CoNi5 [P4/mmm], (101) surface, 4.8 Å film by PBEsol+DMFT => max. long-lived d moment (PM state) 1.356 Bohr magnetons, max. instantaneous d moment 1.791 Bohr magnetons, quasiparticle mass enhancement 3.647
Fe5Si3 [#229], Mn-for-Fe substitution (next to 8 Fe), x_Mn = 10% by PBEsol+DMFT => max. long-lived d moment (PM state) 2.528 Bohr magnetons, max. instantaneous d moment 2.903 Bohr magnetons
NbV2S6 [#162] by PBEsol+DMFT => max. long-lived d moment (PM state) 0.751 Bohr magnetons, max. instantaneous d moment 1.924 Bohr magnetons, quasiparticle mass enhancement 1.607
Cr3Si-type Mo3Si, Li-for-Si substitution, 1 in every 8 substituted by PBEsol+DMFT => max. long-lived d moment (PM state) 0.000 Bohr magnetons, max. instantaneous d moment 1.746 Bohr magnetons